{"formula": "Hf2NbC3", "sg": "P-3m1", "case": "Ti substituting for Nb, 1 in 4", "xc": "LDA", "density of states within about 0.4 eV of the Fermi level [states/eV per atom]": 0.246}
{"formula": "Fe2 K1 La1 O6", "sg": "P4/mmm, #123", "case": "neutral La vacancy defect (Vac(La)), 40-atom supercell, referenced to the pure elements", "xc": "MS1", "remark": "doubtful: it includes the strain energy of another functional's geometry", "defect formation energy [eV]": 11.61}